DFT results

Ba₂ZnSe₃ in Pnma, no. 62 by HSEsol => net moment 0.0 μB per atom
Pb₃O₄ in Pbam, no. 55 by r2SCAN+rVV10 => net moment 0.0 μB per atom
Na₄Mn₃H₂S₆ in Cm, no. 8 by r²SCAN => net moment 0.3 μB per atom
Na₃GaS₃ in P2₁/c, no. 14 by r²SCAN => net moment 0.0 μB per atom
NaLiCdSe2 in P3m1 by r2SCANh => net moment 0.0 μB per atom
KTl₂Bi in Fm-3m, no. 225 by GGA-PBE => net moment 0.0 μB per atom
Sr₃NiFeO₇ in I4mm, no. 107 by r²SCAN (remark: the magnetic order is undecided) => net moment 0.3 μB per atom
NaPb3Se4 in Pm-3m by r²SCAN => net moment 0.0 μB per atom
Cs3Co2O5 in C2 by r2SCAN+U => net moment 0.0 μB per atom
CsAgC₄Cl₂ in P2₁/m, no. 11 by r2SCAN+rVV10 => net moment 0.0 μB per atom
CaUF₆ in Amm2, no. 38 by r2SCAN+U (remark: the magnetic order is undecided) => net moment 0.2 μB per atom
KCuSc₂Se₄ in R3m, no. 160 by r²SCAN => net moment 0.0 μB per atom